DFT results

NH₂/H-terminated Si(100)-(2×1) (one of each per dimer, all NH₂ on the same side of the dimer row), C atom (in C5H8O2; bonded to H and 2 C) of reacted acetylacetone (enol) (inserted into a surface Si-Si bond), adsorbate coverage of 0.85 per nm²; r2SCAN ΔSCF on r2SCAN+rVV10 geometries (remark: other products may be lower); C 1s core ionization energy (relative to the vacuum level of the surface with no adsorbate, calibrated using one experimental peak) 288.20 eV
model 2 of a 4H-SiC slab with SiO₂-covered polar surfaces, C atom (bonded to 4 Si at 1.81 to 1.99 Å; 1.8 Å from the defect's centre; 1.2 Å into the 4H-SiC from the interface at the Si face (0001) of 4H-SiC) at a Si dangling bond (backed by three C) (charge +1; 1.1 Å into the 4H-SiC from the interface at the Si face (0001) of 4H-SiC) in a stack; PBEsol ΔSCF on HSE06 geometries (remark: atoms' shifts narrowly missed their lab check; one small model of the interface); C 1s core-level shift relative to the mean binding energy inside defect-free 4H-SiC 1.08 eV; C 1s ΔBE (initial-state part, ref. mean BE inside 4H-SiC without the defect) 1.06 eV; C 1s final-state shift with respect to the mean line in the interior of pristine 4H-SiC 0.02 eV